DFT results

According to DFT (PBE), cubic perovskite ZnKF₃ (Pm3̄m, no. 221) has a unit-cell edge length a of 4.128 Å, a mass density of 3.813 g/cm^3, a mean nearest-neighbour distance of 2.235 Å, a smallest first-neighbour distance of fluorine of 2.064 Å and a maximum distance from F to its first-shell neighbors of 2.064 Å. As measured, ZnKF3 (Pm-3m) has a = 4.05 Å and a density of 4.024 g/cm³ (cubic perovskite, 295 K, X-ray density).
According to DFT (PBE), MnZr₂Si₄ (Cmcm, no. 63) has a unit-cell edge length a of 3.690 Å, a cell parameter along the b axis of 33.36 Å and a unit-cell parameter c of 3.676 Å.
According to rVV10, GeBi₂Sb₂Se₇ (P3m1, no. 156) (ε_biax = +1% in the (0001) plane) has a unit-cell edge length a of 4.201 Å, a unit-cell parameter c of 22.30 Å, a mass density of 6.269 g/cm^3, a mean nearest-neighbour distance of 2.906 Å, a smallest first-neighbour distance of antimony of 2.866 Å and a maximum distance from Sb to its first-shell neighbors of 3.083 Å.
According to DFT (PBEsol), ordered Cd₀.₄Zn₀.₆Se₀.₆Te₀.₄ (R3m, no. 160) has a unit-cell edge length a of 4.223 Å, a unit-cell parameter c of 52.20 Å, a mass density of 5.641 g/cm^3 and a mean nearest-neighbour distance of 2.540 Å.
At the DFT (PBE) level, FeYO₃ (R3c, no. 161) shows a unit-cell edge length a of 5.455 Å, a unit-cell parameter c of 13.91 Å, a mass density of 5.358 g/cm^3 and a mean nearest-neighbour distance of 2.013 Å. In experiments on FeYO3 (perovskite, Pnma), the density is 5.667 g/cm³ (from unit-cell volume).
At the DFT (PBE) level, ordered Zr₀.₅Ti₀.₅Si (Pmn2₁, no. 31) (ε_biax = -1.2% in the (001) plane) shows a unit-cell edge length a of 3.684 Å, a cell parameter along the b axis of 6.689 Å, a unit-cell parameter c of 5.215 Å, a mass density of 5.047 g/cm^3, a mean nearest-neighbour distance of 2.531 Å and a smallest first-neighbour distance of silicon of 2.428 Å.
According to r2SCAN meta-GGA, Nb3VO8 (Cmmm) (-3% uniaxial strain along [010]) (remark: not the ground state) has a unit-cell edge length a of 6.684 Å, a cell parameter along the b axis of 6.564 Å, a unit-cell parameter c of 6.165 Å, a mass density of 5.620 g/cm^3, a mean nearest-neighbour distance of 1.978 Å and a smallest first-neighbour distance of oxygen of 1.924 Å.
According to DFT (PBEsol), Fe₄ScGd (F4̄3m, no. 216) (remark: not the ground state) has a unit-cell edge length a of 6.987 Å, a mass density of 8.288 g/cm^3, a mean nearest-neighbour distance of 2.607 Å, a smallest first-neighbour distance of iron of 2.463 Å and a maximum distance from Fe to its first-shell neighbors of 2.478 Å.
At the DFT (PBEsol) level, ordered Cs₀.₅K₀.₅YCdN₂ (I4̄2m, no. 121) shows a unit-cell edge length a of 5.898 Å, a unit-cell parameter c of 13.26 Å, a mass density of 4.541 g/cm^3, a mean nearest-neighbour distance of 2.441 Å, a smallest first-neighbour distance of potassium of 3.109 Å and a maximum distance from K to its first-shell neighbors of 3.241 Å.
According to DFT (PBEsol), Na4RuIrO6 (C2) (+1.5% uniaxial strain along [100]) has a unit-cell edge length a of 5.507 Å, a cell parameter along the b axis of 9.346 Å, a unit-cell parameter c of 5.561 Å, a mass density of 5.921 g/cm^3, a mean nearest-neighbour distance of 2.105 Å and a smallest first-neighbour distance of iridium of 2.048 Å.
According to DFT (PBEsol), a two-dimensional crystal of CrFeO₄ has a unit-cell edge length a of 2.818 Å, a cell parameter along the b axis of 4.925 Å, a mean nearest-neighbour distance of 1.881 Å and a thickness between the outermost atoms of 1.899 Å.
At the PBE+D3(BJ) level, SnMoS4 (Cm) (-0.8% uniaxial strain along [010]) shows a unit-cell edge length a of 11.43 Å, a cell parameter along the b axis of 3.328 Å, a unit-cell parameter c of 6.264 Å, a mass density of 4.865 g/cm^3, a mean nearest-neighbour distance of 2.438 Å and a smallest first-neighbour distance of molybdenum of 2.376 Å.
According to DFT (PBE), CdAuDy₆ (Pm3̄, no. 200) (6 GPa) has a unit-cell edge length a of 5.855 Å, a mass density of 10.63 g/cm^3, a mean nearest-neighbour distance of 2.992 Å and a Dy-site bond length averaged over the 14 nearest neighbours of 3.402 Å.
At the r2SCAN meta-GGA level, ordered PbGe₂.₅Si₂.₅ (P3m1, no. 156) (ε_biax = -0.8% in the (0001) plane) shows a unit-cell edge length a of 4.055 Å, a unit-cell parameter c of 20.19 Å, a mass density of 5.302 g/cm^3, a mean nearest-neighbour distance of 2.431 Å, a smallest first-neighbour distance of silicon of 2.387 Å and a maximum distance from Si to its first-shell neighbors of 2.575 Å.
According to DFT (PBE), GeSiO4 (C2) has a unit-cell edge length a of 5.045 Å, a cell parameter along the b axis of 8.994 Å, a unit-cell parameter c of 8.531 Å, a mass density of 2.827 g/cm^3, a mean nearest-neighbour distance of 1.657 Å and an angle β between the conventional lattice vectors a and c of 91.33 °.
At the DFT (PBE) level, ordered Ta₁.₅Nb₁.₅RuC₂ (P3̄m1, no. 164) (under uniaxial strain of +1% in the [11̄00] direction) shows a unit-cell edge length a of 3.149 Å, a unit-cell parameter c of 18.53 Å, a mass density of 11.25 g/cm^3, a mean nearest-neighbour distance of 2.279 Å, a smallest first-neighbour distance of ruthenium of 2.748 Å and a maximum distance from Ru to its first-shell neighbors of 3.149 Å.
At the DFT (PBEsol) level, GaSbSeTe₂ (Imm2, no. 44) (under uniaxial strain of +0.5% in the [001] direction) shows a unit-cell edge length a of 4.119 Å, a cell parameter along the b axis of 5.990 Å, a unit-cell parameter c of 21.54 Å, a mass density of 6.571 g/cm^3, a mean nearest-neighbour distance of 2.891 Å and a smallest first-neighbour distance of gallium of 2.804 Å.
According to rev-vdW-DF2, AsP (Cmc2₁, no. 36) has a unit-cell edge length a of 3.558 Å, a cell parameter along the b axis of 10.77 Å, a unit-cell parameter c of 4.376 Å, a mass density of 4.194 g/cm^3 and a mean nearest-neighbour distance of 2.394 Å.
According to DFT (PBE), Hf3SiO8 (C2/m) (remark: doubtful) has a unit-cell edge length a of 9.324 Å, a cell parameter along the b axis of 6.257 Å, a unit-cell parameter c of 4.770 Å and a Hf-site bond length averaged over the 6 nearest neighbours of 2.099 Å.
According to DFT (PBEsol), a sheet of Sb4S3SeTe2 (+1.2% uniaxial strain in its plane, at right angles to a shortest lattice vector) has a unit-cell edge length a of 4.004 Å, a cell parameter along the b axis of 7.023 Å, a mean nearest-neighbour distance of 2.767 Å, a thickness between the outermost atoms of 6.917 Å, a smallest first-neighbour distance of sulfur of 2.639 Å and a maximum distance from S to its first-shell neighbors of 2.982 Å.
According to r2SCAN meta-GGA, TiTaWN3 (Pm) (at 4.5 GPa) has a unit-cell edge length a of 5.721 Å, a cell parameter along the b axis of 2.879 Å, a unit-cell parameter c of 7.516 Å, a mass density of 12.47 g/cm^3, a mean nearest-neighbour distance of 2.153 Å and a smallest first-neighbour distance of titanium of 2.145 Å.
At the DFT (PBE) level, TaYO₄ (P4̄m2, no. 115) (4 GPa) shows a unit-cell edge length a of 3.565 Å, a unit-cell parameter c of 5.369 Å, a mass density of 8.125 g/cm^3, a mean nearest-neighbour distance of 2.098 Å, a smallest first-neighbour distance of tantalum of 2.021 Å and a maximum distance from Ta to its first-shell neighbors of 2.021 Å. Experiment gives TaYO4 (phase not stated) at ambient pressure a density of 7.5 g/cm³ (Nb-activated phosphor).
At the DFT (PBE) level, NiPdPtFe (Pmm2, no. 25) (ε_biax = +3.6% in the (001) plane) shows a unit-cell edge length a of 3.892 Å, a cell parameter along the b axis of 3.947 Å, a unit-cell parameter c of 10.94 Å, a mass density of 12.34 g/cm^3, a mean nearest-neighbour distance of 2.633 Å and a smallest first-neighbour distance of nickel of 2.562 Å.
According to DFT (PBEsol), Sc₂PCl₃ (P4/mmm, no. 123) has a unit-cell edge length a of 5.154 Å, a unit-cell parameter c of 4.937 Å, a mass density of 2.877 g/cm^3, a mean nearest-neighbour distance of 2.505 Å, a smallest first-neighbour distance of chlorine of 2.468 Å and a maximum distance from Cl to its first-shell neighbors of 2.577 Å.